With DFT-r2SCAN, we obtain for Fe on In's site in InAl7N8 (space group Cm) (an ordered alloy) (remark: this charge state isn't settled) a distance from the Fe atom to its nearest neighbour, N (charge +2) of 1.84 Å and a displacement of the Fe atom from the lattice site (charge +2) of 0.03 Å.